Task: estimate the GGA-PBEsol result for Mg2PbF6 in P-31m.
Answer: lowest zone-center optical phonon frequency (negative if imaginary) 83.93 cm-1, direction-averaged optical dielectric constant 2.432, directionally averaged long-wavelength refractive index 1.559 and optical anisotropy Δn (ne − no) 0.017